First-principles data

NbRh2Zn in I4/mmm, neutral rhodium-on-niobium antisite defect (RhNb), 32-atom cell, μi = μi(pure element) by HSE06 (remark: doubtful: it includes the strain energy of another functional's geometry) => formation energy 1.62 eV